{"formula": "WMn4Pb4", "sg": "C2/m", "xc": "DFT-r2SCAN", "modulus of rigidity (G) [GPa]": 11, "elastic modulus [GPa]": 32}
{"formula": "Mg2RhSb3O12H2", "sg": "P-1", "xc": "DFT-PBEsol", "modulus of rigidity (G) [GPa]": 47, "elastic modulus [GPa]": 118}